First-principles data

Compound; Space group; Case; Functional; Computed minimum direct energy gap [eV]; experiment
AlO₆Y₃; #8; +2.4% (001) biaxial strain; HSE06@PBE; 5.453; -
BiCl₉Rb₃Sb; #156; cell parameters taken from Cs₃BiSbCl₉; PBE; 2.932; -
HgSeTeZn; #160; -3% (101̄0) biaxial strain; HSE06; 0.517; -
CdHgS₂; #8; -0.5% strain applied along the [100] axis; r2SCAN; 0.659; -
GeO₄Sn; #65; -; HSEsol; 2.744; -
Mg₇PbSe₆Te₂; #38; [001] axis strained by +2.4%, remaining dimensions unchanged; PBE+D3(BJ); 2.199; -
alpha-disodium disulfide; #189; -; LDA; 1.636; -
PbSe₂Zn; #156; -; WC; 1.308; -
BaPbHf2O6; P4/mmm; -; PBE; 3.708; -
KAgAlF5; Pmmm; -; r2SCANh; 4.892; -
silver monochloride (AgCl); -; free-standing 2D crystal; PBEsol; 1.874; -
GaInO₃ II; -; -1% (0001) biaxial strain; rev-vdW-DF2; 1.813; unstrained GaInO3 (β-Ga2O3 type, C2/m): band gap 3.3 eV (approximate)